Simulation summary

r2SCAN+U gives LiBiCoF6 in P-31c an electron density-of-states effective mass of 28 m₀, an effective density of states at the conduction band edge at 300 K of 3.7e+21 cm⁻³, an energy separation to the next conduction band of the same spin of 0.00 eV, an effective mass of holes of 13 m₀, a density of states effective mass of holes of 12 m₀ and an effective DOS Nv (T = 300 K) of 1.1e+21 cm⁻³.
r2SCAN gives Na5Er4Si4O16F in I-4 an electron density-of-states effective mass of 0.50 m₀, an effective density of states at the conduction band edge at 300 K of 8.8e+18 cm⁻³, a gap to the next-higher conduction band of 1.11 eV, an effective mass of holes of 9.0 m₀, a density of states effective mass of holes of 12 m₀ and an effective DOS Nv (T = 300 K) of 1e+21 cm⁻³.
r2SCAN+rVV10 gives TlAgCd2Cl8 in P2/m an electron density-of-states effective mass of 0.63 m₀, an effective density of states at the conduction band edge at 300 K of 1.3e+19 cm⁻³, a gap to the next-higher conduction band of 2.84 eV, an effective mass of holes of 1.7 m₀, a density of states effective mass of holes of 5.9 m₀ and an effective DOS Nv (T = 300 K) of 3.6e+20 cm⁻³.
r2SCAN+rVV10 predicts that U2H2Br3Cl in P3m1 has an electron density-of-states effective mass of 3.1 m₀, an effective density of states at the conduction band edge at 300 K of 1.4e+20 cm⁻³, an energy separation to the next conduction band of the same spin of 0.00 eV, an E_CBM(opposite spin) − E_CBM of 0.04 eV, an effective mass of holes of 12 m₀ and a density of states effective mass of holes of 12 m₀.
r2SCAN gives OsO(PO4) in C2/c an electron density-of-states effective mass of 5.0 m₀, an effective density of states at the conduction band edge at 300 K of 2.8e+20 cm⁻³, an energy separation to the next conduction band of the same spin of 0.06 eV, an effective mass of holes of 0.71 m₀, a density of states effective mass of holes of 3.1 m₀ and an effective DOS Nv (T = 300 K) of 1.3e+20 cm⁻³.
r2SCAN predicts that CsAgP2O6 in P2_1/c has an electron density-of-states effective mass of 0.54 m₀, an effective density of states at the conduction band edge at 300 K of 9.9e+18 cm⁻³, a gap to the next-higher conduction band of 0.57 eV, an effective mass of holes of 22 m₀, a density of states effective mass of holes of 12 m₀ and an effective DOS Nv (T = 300 K) of 1.1e+21 cm⁻³.
r2SCAN+U gives RaW(PO4)2 in C2/m an electron density-of-states effective mass of 11 m₀, an effective density of states at the conduction band edge at 300 K of 9.7e+20 cm⁻³, an energy separation to the next conduction band of the same spin of 0.98 eV, an effective mass of holes of 9.3 m₀, a density of states effective mass of holes of 6.9 m₀ and an effective DOS Nv (T = 300 K) of 4.5e+20 cm⁻³.
r2SCAN+U gives LiSrCoF6 in P2_1/c an electron density-of-states effective mass of 38 m₀, an effective density of states at the conduction band edge at 300 K of 5.9e+21 cm⁻³, an energy separation to the next conduction band of the same spin of 0.00 eV, a density of states effective mass of holes of 22 m₀, an effective DOS Nv (T = 300 K) of 2.7e+21 cm⁻³ and a splitting between the top valence band and the next same-spin band of 0.00 eV.
r2SCAN+U gives Ni6OF11 in Cm an electron density-of-states effective mass of 21 m₀, an effective density of states at the conduction band edge at 300 K of 2.4e+21 cm⁻³, an energy separation to the next conduction band of the same spin of 2.70 eV, an effective mass of holes of 5.5 m₀, a density of states effective mass of holes of 5.6 m₀ and an effective DOS Nv (T = 300 K) of 3.4e+20 cm⁻³.
r2SCAN+U predicts that bismuth chromite in P2_1/c has an electron density-of-states effective mass of 2.3 m₀, an effective density of states at the conduction band edge at 300 K of 8.6e+19 cm⁻³, an energy separation to the next conduction band of the same spin of 0.38 eV, an effective mass of holes of 2.4 m₀, a density of states effective mass of holes of 2.5 m₀ and an effective DOS Nv (T = 300 K) of 9.9e+19 cm⁻³.
r2SCAN gives Cs2RbPuO5 in Immm an electron density-of-states effective mass of 15 m₀, an effective density of states at the conduction band edge at 300 K of 1.4e+21 cm⁻³, an energy separation to the next conduction band of the same spin of 0.00 eV, an effective mass of holes of 3.3 m₀, a density of states effective mass of holes of 4.9 m₀ and an effective DOS Nv (T = 300 K) of 2.7e+20 cm⁻³.
r2SCAN+rVV10 predicts that MgBe2Te3 in Cc has an electron density-of-states effective mass of 0.39 m₀, an effective density of states at the conduction band edge at 300 K of 6.2e+18 cm⁻³, a gap to the next-higher conduction band of 0.76 eV, an effective mass of holes of 0.56 m₀, a density of states effective mass of holes of 0.98 m₀ and an effective DOS Nv (T = 300 K) of 2.4e+19 cm⁻³.